With PBEsol + dilute-defect thermodynamics with r2SCAN vibrations, we obtain for an Al self-interstitial in Al₄Ca in I4/mmm (in an open site, not as a dumbbell, lowest such form found) (remark: not checked against measurements) a log10 c_eq (per lattice site) at 400 °C, stoichiometric composition of -11.3, a base-10 logarithm of the equilibrium number of defects per lattice site at 400 °C in off-stoichiometric material with 0.2 at.% excess aluminum of -10.8 and a base-10 logarithm of the equilibrium number of defects per lattice site at 400 °C in off-stoichiometric material with 0.2 at.% excess calcium of -13.4.

With r2SCAN + T-matrix, we obtain for Mn at a substitutional site in cubic diamond (carbon) (charge -1) (remark: not checked against measurements) a phonon-scattering resonance frequency f_res of 8.9 THz.

With optB88-vdW//rev-vdW-DF2, we obtain for the (010) surface of TiSi2 in Fddd (outer planes as cut: Si/Ti/Si/Si at depths of 0.0/0.7/1.4/2.1 Å, axes: 4.8 × 8.3 × 8.5 Å) (remark: not checked against measurements) an electron work function of 4.71 eV. In the lab, TiSi2 (Fddd) shows a work function of 4 eV.

Calculations on interstitial O at the Σ3 (111)[1-10] symmetric tilt grain boundary in CsCl-type RuAl (most stable site, one solute atom per 0.62 nm²) with r2SCAN yield a distance from the O solute to the nearest Al atom of 1.88 Å, a distance from the O solute to the nearest Ru atom of 2.32 Å, a Bader partial charge of the O impurity atom of -1.57 e, an on-site moment of the O solute by Hirshfeld population analysis of 0.00 Bohr magnetons and a V_Vor(O solute) of 10.2 Å3.

Calculations on gaseous ZnCl2(AsH3) (name: (arsine)dichlorozinc) with binary-encounter-Bethe (BEB) theory on Hartree-Fock orbitals with an ωB97M-V threshold (remark: not checked against measurements) yield a total electron-impact ionization cross section at the peak of 13.7 Å² and an electron ionization (EI) cross-section peak energy of 70 eV.

With scalar-relativistic MP2, we obtain for a single gas-phase pair of neutral C and Nb atoms (lowest electronic state found, relative to the separate atoms) (remark: not checked against measurements) an interatomic potential at 0.4 Å of 992.8 eV, an interatomic potential at 0.45 Å of 718.0 eV, an interatomic potential at 0.5 Å of 532.7 eV, an interatomic potential at 0.6 Å of 308.4 eV, an interatomic potential at 0.7 Å of 181.3 eV and an interatomic potential at 0.8 Å of 105.3 eV.

Calculations on a B interstitial in monoclinic hafnium oxide (net spin 1 μB at charge +2 and 0 μB at charge +1, in a metastable form at charge +1) with HSE06 (remark: one charge is never the lowest (negative U); such energies were too low in their lab check) yield a vertical photoluminescence energy for electron capture at charge +2 of 0.67 eV and a vertical absorption energy for exciting an electron from the defect at charge +1 to the conduction band of 3.62 eV.

With harmonic transition-state theory on r2SCAN+rVV10//rev-vdW-DF2, we obtain for protonation of adsorbed acac by H₂O* to form Hacac* and OH* on Mo(110) (Hacac: acetylacetone (enol), acac: acetylacetonate) (remark: the same calculation in rev-vdW-DF2 missed its lab check on barriers) a base-10 logarithm of the per-site forward rate constant in s⁻¹ at 200 °C and unit coverages of 10.4, a base-10 logarithm of the per-site forward rate constant in s⁻¹ at 300 °C and unit coverages of 10.5, a base-10 logarithm of the per-site forward rate constant in s⁻¹ at 400 °C and unit coverages of 10.5 and a log10 k_b (s⁻¹ per site, unit coverages) at 300 °C of 9.6.

Calculations on tantalum-doped 2H-WSe₂ (P63/mmc) at a doping concentration of 2.0×10²¹ cm⁻³ (12.5% of W sites) (bulk layered crystal, periodic array of neutral dopants, at the undoped r2SCAN+rVV10 lattice, no spin-orbit coupling) with TASK on r2SCAN+rVV10 geometries (remark: not checked against measurements; the sampled k-points may miss some valleys) yield a depth of the Fermi level below the VBM (pristine host, same hole density, compensating jellium) of 0.468 eV.

Calculations on an O atom (bonded to 3 Ga; 3.22 Å from the defect) at interstitial H (charge -1; as a hydroxyl; nearest metals In at 2.6 Å, Zn at 2.6 Å, Ga at 3.0 Å, Ga at 3.0 Å and Ga at 3.1 Å) in InGaZnO₄ in a low-density amorphous state at 5.24 g/cm³ with r2SCAN (remark: not checked against measurements; a learned potential made the glass; metals trap two of the electrons, and in HSE06 such forms are almost never as stable as charge +1; without the cell's charged background, about 0.2 eV higher per unit of positive charge; with the core hole its sign may differ) yield an O 1s binding energy shift in the initial-state approximation, relative to the O mean in the pristine film of -0.16 eV and an initial-state O 1s core-level binding energy shift relative to the same atom in the defect-free structure of -0.41 eV.

With HSE06, we obtain for a Cr-on-Si substitution in zinc-blende Si₀.₅Ge₀.₅ (an ordered alloy, net spin 2 μB at charge 0 and 3 μB at charge -1) (remark: may be a broken-symmetry spin state; such values missed their lab check) an E(q = 0, R_eq of q = -1) − E(q = 0, R_eq of q = 0) of 0.14 eV, a S (q = 0, from the q = -1 geometry) of 12, an energy of the effective phonon mode at charge 0, 1D configuration coordinate for the 0/-1 transition of 12 meV, an E(q = -1, R_eq of q = 0) − E(q = -1, R_eq of q = -1) of 0.13 eV, a S (q = -1, from the q = 0 geometry) of 11 and an energy of the effective phonon mode at charge -1, 1D configuration coordinate for the 0/-1 transition of 11 meV.

Calculations on the gas-phase reaction Ga(OMe)3 → GaH(OMe)2 + HCHO with CCSD(T)//PBE0-D3(BJ) (remark: not checked against measurements) yield a H_TS − H_reactants at 298 K, single step of 173.6 kJ mol⁻¹.

Calculations on the reaction AlH(acac)* → Al(acac)* + H* on Al/Ir-terminated IrAl(110) (acac: acetylacetonate) with harmonic transition-state theory on optB88-vdW//rev-vdW-DF2 (remark: the same calculation in rev-vdW-DF2 missed its lab check on barriers; a bond is so stretched that an adsorbate may be little more than its pieces) yield a log10 of the rate constant of the forward reaction in s⁻¹ at 200 °C of 11.6, a log10 of the rate constant of the forward reaction in s⁻¹ at 300 °C of 11.9 and a log10 of the rate constant of the forward reaction in s⁻¹ at 400 °C of 12.1.

Calculations on the gas-phase reaction Ag(hfac)(NH3) → Ag(hfac) + NH3 (hfac: hexafluoroacetylacetonato) with CCSD(T)//PBE0-D3(BJ) (remark: not checked against measurements) yield a bond dissociation enthalpy, ΔH_298 of 107.1 kJ mol⁻¹.

With TASK, we obtain for S on O's site near the interface of amorphous Al2O3 on monolayer MoS2 (1.0 Å into the amorphous Al2O3 from interface 1, at a site bonded to 3 Al) (remark: one site in one model; a metastable level in HSE06; includes a wider rearrangement of the stack; not converged with the cell's size; the same calculation in HSE06 missed its lab check) an energy separation from the monolayer MoS₂ VBM up to the (+2/+1) transition level of 0.42 eV and an energy separation from the monolayer MoS₂ VBM up to the (+1/0) transition level of 0.07 eV.

With r2SCAN, we obtain for a Cr-on-In substitution in ordered In₀.₁₂₅Al₀.₈₇₅N in Cm (an ordered alloy) a nearest-neighbor Cr-N distance (charge state +3) of 1.76 Å, a Δr(Cr) from the lattice site, q = +3 of 0.03 Å, a nearest-neighbor Cr-N distance (charge state +2) of 1.81 Å, a Δr(Cr) from the lattice site, q = +2 of 0.03 Å, a nearest-neighbor Cr-N distance (charge state +1) of 1.87 Å and a Δr(Cr) from the lattice site, q = +1 of 0.03 Å.